Computed values

Task: estimate the r2SCAN+rVV10 result for Nb<sub>2</sub>Sr<sub>5</sub>O<sub>10</sub> in C2, no. 5.
Answer: net magnetic moment 0.00 μB per atom

Task: estimate the DFT-r2SCAN result for Al<sub>4</sub>CO<sub>4</sub> (aluminium tetraoxycarbide) in Cc, no. 9.
Answer: net magnetic moment 0.00 μB per atom

Q: What does DFT-r2SCAN give for Ca7CdO8 in P4/mmm?
A: The net magnetic moment is 0.00 μB per atom.

Task: estimate the r2SCAN+rVV10 result for Hg<sub>3</sub>Er<sub>2</sub>Na<sub>2</sub> in I4/mmm, no. 139 (remark: 4f moments left out).
Answer: net magnetic moment 0.00 μB per atom

Q: What does DFT-r2SCAN give for La<sub>2</sub>NS in P6<sub>3</sub>/mmc, no. 194?
A: The net magnetic moment is 0.00 μB per atom.

Task: estimate the DFT-r2SCAN result for LaLi<sub>3</sub>N<sub>2</sub> in Pmc2<sub>1</sub>, no. 26.
Answer: net magnetic moment 0.00 μB per atom

Task: estimate the DFT-HSE06 result for AlInTe<sub>2</sub> in I4/mcm, no. 140.
Answer: net magnetic moment 0.00 μB per atom

Q: What does DFT-HSE06 give for Cd<sub>2</sub>Zn<sub>4</sub>N<sub>3</sub>H<sub>6</sub>F<sub>9</sub> in Pmn2<sub>1</sub>, no. 31?
A: The net magnetic moment is 0.00 μB per atom.

Q: What does DFT-r2SCAN give for BaBeO2 in Cmcm?
A: The net magnetic moment is 0.00 μB per atom.

Q: What does DFT-r2SCAN give for Re3N in P-6m2?
A: The net magnetic moment is 0.00 μB per atom.

Task: estimate the DFT-r2SCAN result for Th3InN in Pm-3m.
Answer: net magnetic moment 0.00 μB per atom

Q: What does DFT-r2SCAN give for Pt<sub>2</sub>Si<sub>3</sub> in P-6m2, no. 187?
A: The net magnetic moment is 0.00 μB per atom.

Q: What does r2SCAN+rVV10 give for CuGe3SbTe in P3m1?
A: The net magnetic moment is 0.00 μB per atom.

Task: estimate the DFT-r2SCAN result for AlCuF<sub>4</sub> in P2<sub>1</sub>/c, no. 14.
Answer: net magnetic moment 0.00 μB per atom

Task: estimate the DFT-r2SCAN result for HP-bismuth trioxide.
Answer: net magnetic moment 0.00 μB per atom

Q: What does DFT-r2SCAN give for Rh<sub>5</sub>NaP<sub>3</sub> in Pnma, no. 62?
A: The net magnetic moment is 0.00 μB per atom.

Task: estimate the DFT-r2SCAN result for Pt<sub>2</sub>ThNd<sub>2</sub> in R-3, no. 148 (remark: 4f moments left out).
Answer: net magnetic moment 0.00 μB per atom

Q: What does DFT-r2SCAN give for IrRuFeGe in P4/nmm, no. 129?
A: The net magnetic moment is 1.15 μB per atom.

Task: estimate the DFT-r2SCAN result for Ti<sub>2</sub>Th<sub>2</sub>AlRbO<sub>10</sub> in P2<sub>1</sub>/c, no. 14.
Answer: net magnetic moment 0.00 μB per atom

Q: What does rev-vdW-DF2 give for GaInS<sub>3</sub> in Cmc2<sub>1</sub>, no. 36?
A: The net magnetic moment is 0.00 μB per atom.

Task: estimate the DFT-r2SCAN result for AlYCaGeO<sub>6</sub> in Pc, no. 7.
Answer: net magnetic moment 0.00 μB per atom

Task: estimate the DFT-r2SCAN result for Y2NiRu in Fm-3m (remark: the magnetic order is undecided).
Answer: net magnetic moment 0.09 μB per atom

Task: estimate the DFT-r2SCAN result for InPd<sub>2</sub>Ni<sub>2</sub>AcLa<sub>4</sub> in P2/m, no. 10.
Answer: net magnetic moment 0.00 μB per atom

Q: What does r2SCAN+rVV10 give for SnSr<sub>3</sub>O in P6<sub>3</sub>/mmc, no. 194?
A: The net magnetic moment is 0.00 μB per atom.

Task: estimate the DFT-r2SCAN result for Hg<sub>2</sub>Hf<sub>7</sub>H in I4/mmm, no. 139.
Answer: net magnetic moment 0.00 μB per atom

Task: estimate the DFT-r2SCAN result for AlMgLiSi<sub>3</sub>As<sub>6</sub> in Cc, no. 9.
Answer: net magnetic moment 0.00 μB per atom

Q: What does r2SCAN+rVV10 give for ZrCl4 in P21/c?
A: The net magnetic moment is 0.00 μB per atom.

Q: What does r2SCAN+rVV10 give for InCrNbO7 in P-1?
A: The net magnetic moment is 0.00 μB per atom.

Q: What does DFT-r2SCAN give for Zr<sub>2</sub>Y<sub>17</sub>N<sub>21</sub> in C2/m, no. 12?
A: The net magnetic moment is 0.00 μB per atom.

Task: estimate the DFT-HSE06 result for MgSn3O7 in P-1.
Answer: net magnetic moment 0.00 μB per atom

Q: What does DFT-r2SCAN give for AuPd<sub>2</sub>Y<sub>5</sub> in P4/ncc, no. 130?
A: The net magnetic moment is 0.11 μB per atom.

Task: estimate the DFT-r2SCAN result for CdAgCa<sub>3</sub>As<sub>2</sub>Te<sub>2</sub> in R3m, no. 160.
Answer: net magnetic moment 0.00 μB per atom